Computed values

Formula  Space group  Case  Method  δ(Ir) relative to metallic Ir [mm/s]
barium strontium iridium oxide BaSr₂IrO₆  P2₁/c  Mössbauer signal from 193Ir nuclei  r²SCAN  0.91
ytterbium iridium fluoride YbIrF₇  P2₁  Mössbauer signal from 193Ir nuclei  r²SCAN  -1.75
K2RaIrO4  I-4m2  193Ir Mössbauer spectrum  r²SCAN  1.85
lanthanum nickel iridium silicide La₂Ni₃IrSi₄  P4mm  Mössbauer signal from 193Ir nuclei  r²SCAN  1.10
lanthanum iridium palladium antimonide LaIrPdSb₂  P4/nmm  Mössbauer signal from 193Ir nuclei  r²SCAN  -0.03
IrPt₂Sn₄ intermetallic  R3̄m  Mössbauer signal from 193Ir nuclei  r²SCAN  -0.39
Sr₄IrBi intermetallic  C2/c  Mössbauer signal from 193Ir nuclei  r²SCAN  1.54
TaMoIr2  I4/mmm  193Ir Mössbauer spectrum  r²SCAN  0.95
Fe₅IrPt₂ intermetallic  I4/mmm  Mössbauer signal from 193Ir nuclei  r²SCAN  0.22
Sc₄Ir₂Pt intermetallic  R3̄m  Mössbauer signal from 193Ir nuclei  r²SCAN  2.33
Hf₄Ni₃Ir intermetallic  Pmm2  Mössbauer signal from 193Ir nuclei  r²SCAN  2.32
UIr₂Zn₂₀ intermetallic  Fd3̄m  Mössbauer signal from 193Ir nuclei  r²SCAN  -0.58
Y3Ir2Pd  P4/mmm  193Ir Mössbauer spectrum  r²SCAN  1.56
scandium iridium boride ScIr₃B₄  P6₃/m  Mössbauer signal from 193Ir nuclei  r²SCAN  0.23
B1 Gd1 Ir1 N1  P4/nmm  Mössbauer signal from 193Ir nuclei  r²SCAN  0.78
Ca8IrAu2  Cm  193Ir Mössbauer spectrum  r²SCAN  2.30